Within ωB97M-V//ωB97X-D3(BJ), the gas-phase dissociative ionization e⁻ + Ni(MeCp)(allyl) → Ni(MeCp)⁺ + allyl + 2 e⁻ (remark: not checked against measurements; the double hybrid and the other functionals disagree; a ground state's spin is unsure) is found to have a thermodynamic threshold (T = 0 K) of 9.61 eV.

The reaction [C5H7O2]* + Hf(OtBu)4 → OtBu* + [C5H7O2]Hf(OtBu)3 (Hf(OtBu)4 = tetrakis(tert-butoxo)hafnium) at a full inhibitor layer of acetylacetone (enol) (bound by Hacac + NH2* → C5H7O2* + NH3; 3.4 per nm²) on amorphous Si$_{3}$N$_{4}$ film surface with NH$_{2}$ and NH site densities of 4.3 and 4.3 nm⁻², respectively (supercell area 1.16 nm², p$_{gas}$ = 10 Pa) was studied in transition-state theory on optB88-vdW//r2SCAN+rVV10 (remark: not checked against measurements; crowded by its periodic images; from a constrained structure, not a true saddle; its edge-sharing tetrahedra may be unusually reactive; one patch of a glass that a learned potential made; the slab has a lower form; with estimated vibrations), where its Arrhenius E$_{a}$ of the reaction from the adsorbed state at 250 °C equals 7.17 eV and its common logarithm of the forward reaction rate coefficient (per second, from the adsorbed state) at 250 °C equals -59.1.